Computed values

Task: estimate the HSE result for the Y_Ca defect in okayamalite (Ca2B2SiO7) (1 of 8 replaced).
Answer: calculated widest band gap in the vicinity of the Fermi level 6.267 eV, calculated HOMO-LUMO gap 0.962 eV, net spin magnetic moment per cell 1 Bohr magnetons and largest atomic spin magnetic moment 0.267 Bohr magnetons

Q: What does GGA-PBEsol give for a (010) film of SrLa5Ag6 (about 8 Å thick ({110} on the underlying cubic axes), with Mg for the outermost Ag)?
A: The work function φ is 3.58 eV.

Q: What does HSE give for a neutral Sn-on-Ca antisite in CaLaInSn (space group F-43m) (32-atom cell, from the pure elements) (remark: doubtful: it includes the strain energy of another functional's geometry)?
A: The defect formation energy is 0.90 eV.

Task: estimate the HSE result for the V_As× defect (next to 2 Al and 2 Ga) in GaAlBAs3 (space group Imm2, no. 44) (supercell size: 54 atoms, reference: pure elements) (remark: doubtful: it includes the strain energy of another functional's geometry).
Answer: defect formation energy 2.73 eV